Calculated properties

compound & symmetry & theory & result \\
\hline
Br5 Cl1 Rb2 Re1 & I4mm & r²SCAN+rVV10 & shortest Re–Cl bond length 2.37 angstrom; shortest Re–Br bond length 2.51 angstrom; shortest Rb–Br bond length 3.65 angstrom \\
Sr2I3Cl & C2/m & HSE06 & calculated direct gap E$_{g}$^dir 4.74 eV; calculated E$_{gap}$ with SO coupling 4.48 eV; calculated lowest direct bandgap including spin-orbit interaction 4.49 eV \\